formula & space group & method & result \\
\hline
ordered HfSi$_{0.75}$Ge$_{0.25}$ & Pm$\bar{3}$m, No. 221 & sX-LDA & D(E) averaged from about 0.4 eV below to about 0.4 eV above E$_{F}$ 0.227 states/eV per atom \\
AgCd$_{2}$In$_{2}$NaS$_{6}$ & Pm, No. 6 & r2SCAN0 & theoretical VBM–CBM gap 2.3 eV \\